Calculated properties

With rev-vdW-DF2, we obtain for an adsorbed O atom on CoSi$_{2}$(110) with mixed Co–Si termination (O coverage 4.9 atoms/nm² (4 per cell), most weakly bound adatom at its most stable site, the rest staying adsorbed) a height of the oxygen atom over the uppermost atoms of the pristine surface of 1.06 Å, a distance from the oxygen atom to its nearest silicon neighbor of 1.70 Å and a distance d_O–O to the nearest neighbouring O of the overlayer of 3.78 Å.

Calculations on subsurface O interstitial in Ru(10$\bar{1}$1) (3 O adatoms per cell (4.5 nm⁻²), the most weakly bound one moved to its preferred subsurface site no deeper than 2.15 Å while the rest remain adsorbed) with rev-vdW-DF2 yield a height of the oxygen atom over the uppermost atoms of the pristine surface of -0.72 Å, a distance from the oxygen atom to its nearest ruthenium neighbor of 1.89 Å, a distance d_O–O to the nearest neighbouring O of the overlayer of 3.47 Å and an O Bader charge of -0.94 e.